Simulation summary

When MnSb2 (space group I4/mcm, #140) is calculated with r2SCAN, the formation energy is 0.00 eV per atom.
When Sc5Se5S3 (space group P21) is calculated with r2SCAN+rVV10, the formation energy is -1.89 eV per atom.
We ran HSE06 on ordered Ca2Ga2AlO7 (space group Cm, #8) and found that its formation energy is -2.52 eV per atom.
We ran r2SCAN on Pt8Ag14F (space group P2/m, #10) and found that its formation energy is -0.13 eV per atom.
When CdInAsTe (space group Pmn21, #31) is calculated with r2SCAN+rVV10, the formation energy is -0.41 eV per atom.
When Cu2TiF6 (space group P42/mnm, #136) is calculated with r2SCAN, the formation energy is -2.52 eV per atom.
We ran r2SCAN+rVV10 on ordered K0.5Li0.5InS2 (space group I-42m, #121) and found that its formation energy is -1.02 eV per atom.
When TiTa2O3 (space group P4/mmm, #123) is calculated with r2SCAN, the formation energy is -2.39 eV per atom.